{"formula": "copper containing trace thallium at 450 °C under an applied −0.5 GPa", "xc": "Our DFT code (LDA)", "remark": "positive pressure is hydrostatic tension", "exchange barrier [eV]": 0.317, "solute's relaxation volume [Å³]": 11.8, "attempt frequency [THz]": 2.20, "log10 of the solute's D in cm²/s": -14.29}
{"formula": "Ti₃Ge", "sg": "I4̄", "xc": "r²SCAN", "density [g/cm³]": 5.36, "energy above competing phases [meV/atom]": 16, "cohesive energy [eV/atom]": 4.97, "states at Fermi level [per eV per atom]": 0.82}
{"formula": "Na₄Sn₂Si₃O₁₂", "sg": "R3̄c", "xc": "DD-r2SCANH with spin-orbit coupling", "excess of the least direct gap over the band gap by DD-r2SCANH [eV]": 0.00}
{"formula": "CoNi₂Al₃", "sg": "P3̄m1", "xc": "r²SCAN", "largest atomic moment [μB]": 1.16, "magnetisation [T]": 0.00, "size of the spin polarisation at Fermi level [%]": 0.0, "lead of parallel spins over the best other order [meV per magnetic atom]": -18}
{"formula": "K₂CuSb", "sg": "Cmcm", "xc": "HSE", "calculated band gap [eV]": 1.8}
{"formula": "ZrSnW2S6", "sg": "P63/m", "xc": "r²SCAN", "magnetic moment [μB per atom]": 0.0}
{"formula": "Ti4Sb2H", "sg": "I4/mmm", "xc": "r2SCAN+rVV10", "formation energy [eV per atom]": -0.6}
{"formula": "TlCuBeSe₂", "sg": "Cmme", "xc": "r2SCAN with spin-orbit coupling", "spin splitting at the valence edge in r2SCAN [meV]": 0.000, "Rashba coefficient of the valence edge in r2SCAN [eV Å]": 0.00, "spin splitting at the conduction edge in r2SCAN [meV]": 0.000, "Rashba coefficient of the conduction edge in r2SCAN [eV Å]": 0.00, "valley splitting of the valence edge in r2SCAN [meV]": 0.000}
{"formula": "Sm₃ReO₈", "sg": "P2₁/c", "xc": "r²SCAN", "remark": "4f moments left out", "magnetic moment [μB per atom]": 0.0}
{"formula": "Al₂CO", "sg": "R3̄m", "xc": "HSE", "formation energy [eV per atom]": -1.2}
{"formula": "−1% strained Rh₃Ni/Rh(111) surface", "xc": "RPBE with the computational hydrogen electrode", "overpotential of oxygen reduction [V]": 1.24, "overpotential of hydrogen evolution [V]": 0.28}
{"formula": "Ra5Nb2O9(O2)", "sg": "Cm", "xc": "r²SCAN", "calculated band gap [eV]": 3.4}
{"formula": "stack of platinum substrate, Co₃ film and Ag₁ capping layer at a strain of −2.5%", "xc": "spin-polarised PBEsol", "work function [eV]": 4.65}
{"formula": "AcCo2As2", "sg": "I4/mmm", "xc": "r²SCAN", "volume [Å³ per atom]": 19}
{"formula": "Ba₃BiBO₃", "sg": "P6₃/mmc", "xc": "r2SCAN+rVV10", "density [g/cm³]": 5.67, "energy above competing phases [meV/atom]": -42, "cohesive energy [eV/atom]": 5.54}
{"formula": "sodium-doped SnO with a dopant concentration of 10^19.1 cm⁻³, grown at 620 °C and anion share 1", "xc": "VASP (PBEsol with hybrid band edges)", "remark": "in holes, at the solubility limit", "log10 of the doping limit per cm³": 18.99}
{"formula": "CaBeO2", "sg": "I-42d", "xc": "r2SCAN+rVV10", "density [g/cm³]": 3.37, "energy above competing phases [meV/atom]": 185, "cohesive energy [eV/atom]": 5.92}
{"formula": "AcPt₂Si₂(301̄) surface", "sg": "C2/m", "xc": "r²SCAN", "surface energy [J/m²]": 1.1}
{"formula": "Sn center in Al₃₆Ga₆In₆N₄₈", "xc": "Our DFT code (r2SCAN, Freysoldt)", "(+/−) depth [eV]": -0.0115, "correlation energy U [eV]": 0.105, "optical ionisation energy [eV]": 1.21}
{"formula": "Br–Si–NH–Si(O)–OCH3 dimers at −1.9% strain", "xc": "VASP (PBE, half hole)", "Si 2p shift of the left atom [eV]": 1.38, "Si 2p shift of the right atom [eV]": 1.80}
{"formula": "NaGe₂N₃", "sg": "Cc", "xc": "HSE", "calculated least direct gap [eV]": 2.96}
{"formula": "LiCrGeO₄", "sg": "Pmc2₁", "observed": "LiCrGeO4 (spinel, Fd-3m): density = 4.72 g/cm³ (X-ray density)", "xc": "r2SCAN+U", "density [g/cm³]": 4.88, "energy above competing phases [meV/atom]": 49}
{"formula": "NdNi2SnSb", "sg": "P4/nmm", "case": "(100) surface", "xc": "learned potential, on a structure that it relaxed and DFT didn't", "adsorption energy of H by a learned potential, which relaxed the structure [eV]": -0.72, "adsorption energy of CH3 by a learned potential, which relaxed the structure [eV]": 0.17, "adsorption energy of H less that of CH3 by a learned potential, which relaxed the structure [eV]": -0.89}
{"formula": "CaZnSi", "sg": "P6̄m2", "xc": "r²SCAN", "volume [Å³ per atom]": 21}